First-principles data

MnFe2Co8Ni intermetallic (Cmm2), (010)-oriented surface, film thickness 15.7 Å by DFT-PBEsol -> work function 4.82 eV
cesium lithium manganese telluride (CsLiMnTe2) (I-4m2), Mn-site Ga, site fraction 1/5 by DFT-r2SCAN (remark: not the ground state) -> net spin moment of the cell 19 μB, largest spin moment on one atom 4.491 μB
uranium rhenium boride (UReB3) (P6_3/mmc), U-site Sr, site fraction 1/6 by DFT-PBEsol -> substitution energy 3.32 eV
ScZrTi2P2 (I4mm), (100) surface, 5.5 Å film by HSE12s -> density of states within about 0.2 eV of the Fermi level 0.829 states/eV per atom
AgCu8 intermetallic (R-3), (0001)-oriented surface, film thickness 18.8 Å by EAM (force field) -> surface energy 1.30 J/m²
TiPt2CuAl2 intermetallic (P2/m), neutral Ti antisite on the Pt site (13-fold site), cell size N_atoms = 36 by SOGGA -> density of states within about 0.4 eV of the Fermi level 0.524 states/eV per atom
Mg3Ga intermetallic (Pm-3m), (111)-oriented surface, film thickness 5.0 Å by DFT-HSE06 (remark: doubtful: it includes the strain energy of another functional's geometry) -> surface energy 0.59 J/m²
As1 Fe4 Nb2 P3 Zr2 (Pm) by DFT (LDA) (remark: doubtful: it includes the strain energy of another functional's geometry) -> energy of mixing from ZrNbFe2P2 and ZrNbFe2As2 in the Pmn21 structure 4.966 meV/atom
ScMnPb intermetallic (P4/nmm) by DFT-PBEsol -> transverse speed of sound in a polycrystal 2.023 km/s, elastic Debye temperature 249.8 K
ZrS2 (P63mc), Hf substituting for Zr, 1 in 8 by M11 -> theoretical widest gap near the Fermi level 6.392 eV, theoretical gap between filled and empty levels 6.392 eV [observed: undoped ZrS2 (P-3m1): band gap = 1.7 eV]
indium gallium aluminum nitride (InGaAl3N5) (Cm), neutral vacancy on the Al sublattice (site 2 of 3), cell size N_atoms = 30 by DFT-HSE06 -> theoretical widest gap near the Fermi level 1.211 eV, theoretical gap between filled and empty levels 0.773 eV, net spin moment of the cell 3 μB, largest spin moment on one atom 0.592 μB
Ca3InGa (Cmcm), (001) surface, 10.5 Å film by HSEsol -> theoretical band gap 0.00 eV